DFT results

r2SCAN with independent particles and r2SCAN+rVV10's gap, at long wavelengths gives Hg<sub>2</sub>P<sub>3</sub>Cl (#15) (gap: own, wavelength: 1550, thickness: 500) a long-wavelength refractive index (IPA) of 3.23 and a Δn(ω→0) in the IPA of 0.165.
r2SCAN+rVV10 with independent particles and HSE06's gap, at long wavelengths predicts that BiScSe<sub>3</sub> (#62) (gap: HSE06, wavelength: 589, thickness: 500) has a long-wavelength refractive index (IPA) of 3.153 and a Δn(ω→0) in the IPA of 0.176.
r2SCAN with independent particles and HSE06's gap, at long wavelengths predicts that BaTi<sub>6</sub>O<sub>13</sub> (#2) (gap: HSE06, wavelength: 589, thickness: 500) has a long-wavelength refractive index (IPA) of 2.261 and a Δn(ω→0) in the IPA of 0.055.
r2SCAN with independent particles and HSE06's gap, at long wavelengths predicts that ecandrewsite (ZnTiO<sub>3</sub>) (gap: HSE06, wavelength: 589, thickness: 500) has a long-wavelength refractive index (IPA) of 2.192 and a Δn(ω→0) in the IPA of 0.146.
r2SCAN+U with independent particles and r2SCAN+U's gap, at long wavelengths gives In3VO6 (Ia-3) (gap: own, wavelength: 589, thickness: 30) a long-wavelength refractive index (IPA) of 2.13 and a Δn(ω→0) in the IPA of 0.000.
r2SCAN+U with independent particles and HSE06's gap, at long wavelengths predicts that bunsenite (NiO) (gap: HSE06, wavelength: 207, thickness: 500) has a long-wavelength refractive index (IPA) of 2.19 and a Δn(ω→0) in the IPA of 0.002. Experiment gives NiO (Fm-3m) a refractive index of 2.27 (bunsenite, rock-salt, at 671 nm) and a size of the birefringence of 0.003 (at 590 nm, thin layer, single antiferromagnetic domain below Néel temperature, optic axis [111], approximate).
r2SCAN with independent particles and r2SCANh's gap, at long wavelengths gives ZnInGaSe<sub>4</sub> (#82) (gap: own, wavelength: 589, thickness: 500) a long-wavelength refractive index (IPA) of 2.53 and a Δn(ω→0) in the IPA of 0.003.
r2SCAN with independent particles and HSE06's gap, at long wavelengths predicts that spinel MgSc2Se4 (Fd-3m) (gap: HSE06, wavelength: 589, thickness: 500) has a long-wavelength refractive index (IPA) of 2.54 and a Δn(ω→0) in the IPA of 0.000.
r2SCAN with independent particles and HSE06's gap, at long wavelengths predicts that Na<sub>2</sub>ZrSe<sub>3</sub> (#12) (gap: HSE06, wavelength: 589, thickness: 500) has a long-wavelength refractive index (IPA) of 2.585 and a Δn(ω→0) in the IPA of 0.186.
r2SCAN+rVV10 with independent particles and HSE06's gap, at long wavelengths predicts that Ga<sub>2</sub>Se<sub>5</sub> (#87) (gap: HSE06, wavelength: 589, thickness: 500) has a long-wavelength refractive index (IPA) of 3.17 and a Δn(ω→0) in the IPA of 0.701.
r2SCAN+rVV10 with independent particles and HSE06's gap, at long wavelengths predicts that orthorhombic Cu<sub>2</sub>ZnSiS<sub>4</sub> (gap: HSE06, wavelength: 1550, thickness: 500) has a long-wavelength refractive index (IPA) of 2.50 and a Δn(ω→0) in the IPA of 0.075.
r2SCAN+U with independent particles and r2SCAN+U's gap, at long wavelengths gives CaMnSnO4 (Pmc21) (gap: own, wavelength: 589, thickness: 50) a long-wavelength refractive index (IPA) of 2.03 and a Δn(ω→0) in the IPA of 0.017.